{"formula": "HgZnTe2", "sg": "P-4m2", "xc": "PET-OMat-S (machine-learned potential)", "shear modulus (Hill average) [GPa]": 17.09, "Young's modulus (Hill average) [GPa]": 44.42, "elastic constant C11 [GPa]": 63.69, "elastic constant C12 [GPa]": 16.92, "elastic constant C13 [GPa]": 30.41, "elastic constant C33 [GPa]": 50.20}
{"formula": "Co₉Ta₂Ti", "sg": "P4/mmm", "xc": "GGA-PBE", "density of states within about 0.4 eV of the Fermi level [states/eV per atom]": 1.074}
{"formula": "Ti2BC", "case": "(100) film, about 9 Å thick (on the ordered crystal's own axes)", "xc": "GGA-PBEsol", "work function [eV]": 3.21}
{"formula": "LiCr3O8", "sg": "Pnnm", "case": "Be substituting for Li, 1 in 4", "xc": "r²SCAN", "remark": "not the ground state", "computed widest gap near the Fermi level [eV]": 0.909, "computed gap between filled and empty levels [eV]": 0.000}
{"formula": "ordered Ge₀.₂₅Si₀.₇₅O₂", "sg": "C2", "case": "V_Si× defect (site 2 of 2), cell size N_atoms = 24", "xc": "GGA-PBEsol", "net spin moment of the cell [μB]": 4, "largest spin moment on one atom [μB]": 0.718}
{"formula": "(112̄0) VCsBr₃ surface", "sg": "P6₃/mmc", "case": "t_film = 7.5 Å", "xc": "GGA-PBEsol", "remark": "not the ground state", "computed band gap [eV]": 0.31}
{"formula": "GaInSSe", "sg": "R3m", "case": "ultrathin sheet, 1 ML", "xc": "PBE+D3(BJ)", "mean distance to the nearest neighbour [Å]": 2.508, "height between the outermost atoms [Å]": 5.024, "lattice constant a [Å]": 3.817}
{"formula": "TiSi4C5", "sg": "R3m", "case": "neutral Si-on-Ti antisite, 40-atom cell", "xc": "LDA", "computed widest gap near the Fermi level [eV]": 1.339, "computed gap between filled and empty levels [eV]": 1.339}
{"formula": "CdGeBr6", "case": "sheet", "xc": "optB88-vdW", "remark": "doubtful", "hole mass (harmonic mean over directions) [m_e]": 1.526}
{"formula": "Ta₂LiNaO₆", "sg": "R3", "xc": "r²SCAN", "formation energy [eV per atom]": -2.94}
{"formula": "(001) rock-salt ZnO surface", "sg": "Fm3̄m", "case": "t_film = 10.8 Å", "lab value": "bulk ZnO (P63mc): band gap = 3.2 eV (300 K)", "xc": "HSE06@PBE", "computed smallest direct gap [eV]": 3.440}
{"formula": "(0001) Ga surface", "sg": "R3̄m", "case": "t_film = 6.1 Å", "lab value": "Ga (orthorhombic, Cmce): work function = 4.2 eV", "xc": "r²SCAN", "remark": "doubtful", "work function [eV]": 4.14}
{"formula": "AlInSc₂O₆", "sg": "R3", "case": "Hᵢ× defect, 40-atom supercell, elemental reference states", "xc": "GGA-PBEsol", "formation energy [eV]": 2.14}
{"formula": "Ca2BiNbO6", "sg": "Amm2", "case": "Pb substituting for Ca, 1 in 8", "xc": "GGA-PBEsol", "substitution energy [eV]": 3.99}
{"formula": "ZrTiSi2", "sg": "Pmn21", "case": "(100) surface, 9.2 Å film", "xc": "LDA", "remark": "doubtful: it includes the strain energy of another functional's geometry", "surface energy [J/m²]": 2.20}
{"formula": "SnPtS4", "sg": "C2/m", "case": "sheet, 1 layer", "xc": "r2SCAN+D3(BJ)", "formation energy [eV per atom]": -0.48}